DFT results

r2SCAN gives RbTlS2 (space group P-6m2) (remark: doubtful) a hole eff. mass (directional harmonic avg.) of 1.660 m0.

LDA predicts that Sc2VPO8 (space group I-4m2) has a hole eff. mass (directional harmonic avg.) of 5.207 m0.

LDA predicts that Ga$_{2}$SeTe$_{2}$ (space group Imm2) (remark: doubtful) has a hole eff. mass (directional harmonic avg.) of 0.255 m0.

PBEsol predicts that ordered Sc$_{0.4}$Ga$_{0.6}$N (space group Imm2) has a hole eff. mass (directional harmonic avg.) of 0.750 m0, a G$_{VRH}$ of 64.32 GPa, a Young's modulus E in the Hill approximation of 170.8 GPa, a Hill-averaged Poisson ratio of 0.328 and a polycrystalline P-wave velocity of 7.146 km s⁻¹.